Computed values

[r²SCAN+rVV10] RaCuCmS₃ (Cmcm): nearest neighbours (Cu–S) = 2.34 Å, nearest neighbours (Cm–S) = 2.73 Å, nearest neighbours (Ra–S) = 3.22 Å